Formula  Symmetry  Case  Theory  Remark  Substitution energy [eV]
Ge4SSe2Te  Pm  As substituting for Se (site 1 of 2), 1 in 8  r²SCAN+rVV10  doubtful: it includes the strain energy of another functional's geometry  1.13
rock-salt TiC  Fm-3m  Hf substituting for Ti, 1 in 16  r²SCAN  -  0.14
MgCl2  P42/mnm  S substituting for Cl, under -1% of biaxial strain in the (001) plane, 1 in 16  PET-OMat-S+D3(BJ) (machine-learned potential)  -  2.85
CuAl7 intermetallic  P2/m  Ga-on-Al substitution (Ga(Al)) (site 2 of 5), 1 in 28  r²SCAN+rVV10  -  0.16